Calculated properties

Compound & Space group & Case & Functional & Remark & Specific surface energy [J/m²] \\
\hline
Sc2InN3 & C2/m & (100) surface, 9.6 Å film & PET-MAD-S 1.6 (machine-learned potential) & - & 2.38 \\
Mg3Sc & Pm-3m & (111) slab, t_film = 10.3 Å & DFT (PBE) & - & 0.95 \\
In2Al3As4Sb & R3m & (11-20) slab, t_film = 8.5 Å & DFT (PBE) & - & 0.49 \\
sodium hydride & Fm-3m & (001) slab, t_film = 12.0 Å & DFT (PBEsol) & - & 0.24 \\
ordered FeGe0.5Si0.5 & P2_1 & (100) slab, t_film = 4.6 Å & DFT (PBE) & - & 1.45 \\
manganese distannide & I4/mcm & (101) slab, t_film = 10.3 Å & CHGNet 0.3.0 (machine-learned potential) & - & 0.42 \\
NiFe & R-3m & (11-20) slab, t_film = 6.2 Å & DFT (PBE) & doubtful: it includes the strain energy of another functional's geometry & 2.58 \\
Ge6SiC & P3m1 & (11-20) slab, t_film = 3.8 Å & PET-OMAD-S (machine-learned potential) & - & 0.75 \\